First-principles data

1. C on Si's site near the interface of SiO2 on the polar faces of 4H-SiC, 1.4 Å into the 4H-SiC from interface 2, the C face, (000-1), of 4H-SiC against SiO2: HSE06 hybrid DFT (remark: one site in one model; one charge is only metastable; includes a wider rearrangement of the stack; this method missed its lab check) defect level (0/-2) above E$_{V}$ of 4H-SiC 3.48 eV, defect level (-1/-2) above E$_{V}$ of 4H-SiC 3.32 eV